Computed values

r²SCAN gives the Mg-Ni-In compound MgNiIn4 [Cmcm] a quadrupole coupling size (Ni) of 3.44 MHz and a highest NQR line (Ni) of 1.85 MHz.
r²SCAN predicts that half-Heusler TbPtSb has a distance to the next valence band of 0.00 eV.
r2SCAN+rVV10 gives tin antimonide (SnSb3) [Pmm2] an absorption of a small sphere in water (400 to 700 nm) of 6.8 μm²/μm³ and an absorption of a small sphere in water (700 to 1350 nm) of 1.9 μm²/μm³.
r2SCAN+U predicts that graftonite-type Mn3(PO4)2 [P21/c] has a mean Bader basin volume (Mn) of 11.3 Å³, a mean Bader basin volume (P) of 2.7 Å³ and a mean Bader basin volume (O) of 14.6 Å³.
r2SCAN+U predicts that cesium zinc iron fluoride (Cs2ZnFe3F12) [C2/m] has a hole mass (at 20° from the normal to the ab plane) of 13 m_e and a hole mass (along b) of 37 m_e.
r²SCAN gives the Sr-Ag-Zn compound Sr3Ag3Zn2 [Cmcm] a resistivity times mean free path along worst axis of 31.8 ×10⁻¹⁶ Ω m².
r²SCAN predicts that the Sr-In-Sn compound Sr8In2Sn [Immm] has a magnetisation of 0.039 T and a spin polarisation at Fermi level of 4 %.
r²SCAN predicts that the Ni-Rh-Pd compound NiRh2Pd [P4/mmm] has an energy of formation of 0.07 eV/atom.
r2SCAN+rVV10 predicts that Y6SbAs2Se3 [C2/m] has a mean Bader charge (Y) of 1.75 e, a mean Bader charge (Sb) of -1.81 e, a mean Bader charge (As) of -1.99 e and a mean Bader charge (Se) of -1.56 e.
r²SCAN predicts that Ti4AgAu [P4/mmm] has a states at Fermi level with spin-orbit coupling of 0.43 per eV per atom.
r2SCAN shifted to the HSE06 gap gives francium technetium fluoride (Fr2TcF7) [C2/c] a refractive index at long wavelengths of 1.62, an electronic permittivity of 2.62, a refractive index at 589 nm of 1.64, a birefringence at long wavelengths of 0.044, a birefringence at 589 nm of 0.048 and a Abbe number of 51.
r²SCAN gives the Sr-Ir-Zn compound Sr2Ir3Zn2 [C2/m] a quadrupole coupling size (Zn) of 16.5 MHz and a highest NQR line (Zn) of 4.38 MHz.
r2SCAN+U predicts that CaMn(PO4)2 [C2/m] has an elastic constant (C46) of -19.2 GPa.
r²SCAN predicts that cerium nickel beryllium silicide (Ce2Ni3BeSi4) [P-4m2] has an electrons per atom (filled shells, Ce 5d) of 2.6, a band centre from the Fermi level (filled shells, Ce 5d) of -2.97 eV, an electrons per atom (filled shells, Ce 4f) of 1.0, a band centre from the Fermi level (filled shells, Ce 4f) of -0.83 eV, an electrons per atom (filled shells, Ni 3d) of 8.8 and a band centre from the Fermi level (filled shells, Ni 3d) of -2.48 eV.
r²SCAN gives the Fe-Rh-Cu compound FeRh6Cu [P4/mmm] a site moments (Fe) of 3.38 μB and a site moments (Cu) of 0.12 μB.
GW (G₀W₀@r2SCAN) gives galena (PbS) a theoretical band gap of 0.92 eV. In experiments on it, the band gap is 0.41 eV (direct).
r²SCAN predicts that scandium hafnium rhodium silicide (Sc2HfRh5Si2) [P4/mbm] has a states at Fermi level with spin-orbit coupling of 0.35 per eV per atom and a cohesive energy with spin-orbit coupling of 6.03 eV/atom.
r2SCAN+U+rVV10 gives cesium copper bromide (Cs2CuBr4) [Pnma] a largest spin moment within a sphere of 0.50 μB and a best other order less best altermagnet of -0.8 meV per magnetic atom.
r²SCAN predicts that the Sc-Hf-In compound Sc3HfIn [P2_1/m] has an electrons per atom (filled shells, Sc 3d) of 1.8, a band centre from the Fermi level (filled shells, Sc 3d) of -1.10 eV, an electrons per atom (filled shells, Hf 5d) of 3.1, a band centre from the Fermi level (filled shells, Hf 5d) of -1.20 eV, an electrons per atom (filled shells, In 5s) of 1.2 and a band centre from the Fermi level (filled shells, In 5s) of -5.97 eV.
r2SCAN+rVV10 gives C5H3AgN6 [P2_1/c] a mean Bader basin volume (Ag) of 19.6 Å³, a mean Bader basin volume (C) of 8.4 Å³, a mean Bader basin volume (N) of 12.3 Å³ and a mean Bader basin volume (H) of 5.7 Å³.
r²SCAN predicts that potassium magnesium mercury fluoride (K3Mg2HgF9) [P-3m1] has a hole mass (in the ab plane) of 6.3 m_e and a hole mass (along c) of 25 m_e.
r²SCAN gives zinc vanadium oxide (Zn4V2O9) [P2_1] a gap slope with pressure of -25.3 meV/GPa, a theoretical gap slope with log volume of 2.75 eV, a theoretical least direct gap slope with log volume of 2.84 eV and a hydrostatic bulk modulus of 109 GPa.
r2SCAN+rVV10 gives Sn4SbSeS2 [P2/m] an energy of formation of -0.27 eV/atom.
r²SCAN predicts that palladium platinum germanide (PdPtGe4) [Pnc2] has a mean Bader basin volume (Pd) of 18.4 Å³, a mean Bader basin volume (Pt) of 21.5 Å³ and a mean Bader basin volume (Ge) of 17.0 Å³.